Compound; Space group; Theory; Remark; Top optical phonon [cm⁻¹]
Pt₂CuAl; Pmmm; PET-MAD-S 1.6 (machine-learned potential); without LO-TO splitting; 299
BaIn₂PbO₆; R-3; GGA-PBEsol; without LO-TO splitting; 497